DFT results

| compound | symmetry | lab value | functional | calculated electronic band gap [eV] |
|---|---|---|---|---|
| YMnSiN | P4/nmm, tetragonal | - | r²SCAN | 0.00 |
| Fr2KGa3F12 | R-3m | - | HSE | 7.87 |
| SrEu(CN$_2$)Cl$_2$ | Cm, monoclinic | - | HSE | 3.23 |
| Ba$_2$AgBi | Fm$\bar{3}$m, cubic | - | HSE | 0.29 |
| pyrochlore La$_2$Ce$_2$O$_7$ | - | - | HSE | 4.01 |
| Fr$_2$CrF$_5$ | P4/mmm, tetragonal | - | HSE | 4.88 |
| Rb3Lu(PO4)2 | P-3m1 | - | HSE | 6.55 |
| Cs$_3$(B$_{12}$H$_{12}$)Br | R$\bar{3}$m, rhombohedral | - | HSE | 6.05 |
| LaScO$_2$Te | Cmcm, orthorhombic | - | r²SCAN | 1.79 |
| PaSbTe | P4/nmm, tetragonal | - | HSE | 0.00 |
| Sc$_3$Cu$_4$Ga$_7$ | C2/m, monoclinic | - | r²SCAN | 0.00 |
| MnPd$_{14}$Zn | Amm2, orthorhombic | - | r²SCAN | 0.00 |
| CsKMgCl4 | P21/m | - | r2SCAN+rVV10 | 5.68 |
| Y$_2$Mg$_2$Pd$_3$ | C2/m, monoclinic | - | r²SCAN | 0.00 |
| BaLa$_2$ScO$_5$ | Immm, orthorhombic | - | HSE | 0.00 |
| Sn$_6$Te$_3$SeS$_2$ | C2/m, monoclinic | - | HSE | 0.00 |
| NaCaHgF$_6$ | P4$_2$nm, tetragonal | - | r²SCAN | 0.37 |
| TlTaOCl$_4$ | C2, monoclinic | - | HSE | 3.04 |
| SrPtZn2Ge | Imm2 | - | r²SCAN | 0.00 |
| Ba$_4$Sr$_2$La$_2$Co$_4$O$_{15}$ | Cc, monoclinic | - | HSE | 3.09 |
| Pb$_2$MgNpO$_6$ | C2/m, monoclinic | - | r2SCAN+U | 2.08 |
| Co$_2$(SeO$_3$)F$_2$ | Pnma, orthorhombic | - | HSE | 4.85 |
| PbBiMnO6 | P-31c | - | HSE | 0.20 |
| Ca3AsCl3 | Pm-3m | - | HSE | 2.73 |
| EuGd$_2$O$_4$ | Fd$\bar{3}$m, cubic | - | HSE | 2.08 |
| Ga$_2$Mo$_3$O$_{12}$ | Pbcn, orthorhombic | - | r²SCAN | 4.21 |
| ZrCo5 | P6/mmm | - | r²SCAN | 0.00 |
| RbTlCeF$_6$ | P4$_2$nm, tetragonal | - | HSE | 3.61 |
| CoPt$_4$ | R$\bar{3}$m, rhombohedral | - | r²SCAN | 0.00 |
| As$_2$S$_3$ | R$\bar{3}$m, rhombohedral | As2S3 (amorphous): optical gap 2.34 eV (optical absorption) | HSE | 1.28 |
| RbKCuF$_6$ | P312, trigonal | - | r²SCAN | 0.40 |
| Ca$_2$GaF$_7$ | Pnma, orthorhombic | - | HSE | 8.87 |